Simulation summary

formula, space group, method, result
KFe(HPO3)2, "P63mc, #186", r2SCAN+U, 3p orbital population per K atom (occupied states) 6.0; K 3p-band center vs. VBM (occupied states) -11.39 eV; 3d orbital population per Fe atom (occupied states) 5.6; Fe 3d-band center vs. VBM (occupied states) -5.92 eV; 1s orbital population per H atom (occupied states) 1.0; H 1s-band center vs. VBM (occupied states) -3.96 eV
Ba3HfF10, Cmcm, r²SCAN, effective mass of electrons 6.80 m_0
CaLa4Y3Te8, "R-3m, #166", r2SCAN+rVV10, 5p orbital population per Te atom (occupied states) 4.5; band center ε_5p − E_F of occupied Te states -4.24 eV
TlBiF6, "P-31c, #163", r2SCAN shifted to the HSE06 gap, static index of refraction (electronic only) 1.68; ε_inf 2.83; index of refraction at 589 nm 1.72; static electronic birefringence 0.045; birefringence at a wavelength of 589 nm 0.052; Abbe number 22